Simulation summary

When Mn₂FeGa(110) (Fm3̄m, no. 225) (6.1 Å slab) is calculated with HSE12 (remark: doubtful), the work function is 4.39 eV.
We ran DFT-r2SCAN on V₈Ir(100) (I4/mmm, no. 139) (4.4 Å slab) and found that its work function is 3.73 eV.